Calculated properties

1. (111) face of bare silver, ordered monolayer of the alkyne C14H26 (R-C≡CH → RCC* + ½ H2, R = dodecyl), 4.63 molecules/nm², 1 per cell: optB88-vdW on rev-vdW-DF2 geometries (remark: this kind of calculation missed its lab check; such changes were mostly too negative; noisy by about 0.05 eV) Φ_coated − Φ_uncoated -1.59 eV
2. bare rutile SnO2(110), ordered monolayer of the carboxylic acid C13H10O2 (R-COOH → RCOO* + H*, R = biphenyl-4-yl, H* on a surface anion), 2.33 molecules per nm², 1 per cell: rev-vdW-DF2 (remark: this kind of calculation missed its lab check; sensitive to the slab's thickness; such changes were mostly too negative) work function shift ΔΦ on coating (vacuum-level step, excluding band bending) -1.97 eV
3. (111) face of bare platinum, ordered monolayer of the carboxylic acid C7HF5O2 (R-COOH → RCOO* + ½ H2, R = pentafluorophenyl), 4.28 molecules/nm², 2 per cell: optB88-vdW on rev-vdW-DF2 geometries (remark: this kind of calculation missed its lab check; such changes were mostly too negative; noisy by about 0.05 eV) Φ_coated − Φ_uncoated -0.30 eV
4. α-quartz SiO2(10-10) with 7.6 vicinal silanols per nm², ordered monolayer of the aminosilane C22H49NSi (O-H* + R-SiMe2(NMe2) → O-SiMe2R* + HNMe2, R = octadecyl), 2.55 molecules/nm², 2 per cell: r2SCAN+rVV10 on rev-vdW-DF2 geometries (remark: this kind of calculation missed its lab check; such changes were mostly too negative) work function shift ΔΦ on coating (vacuum-level step, excluding band bending) -1.18 eV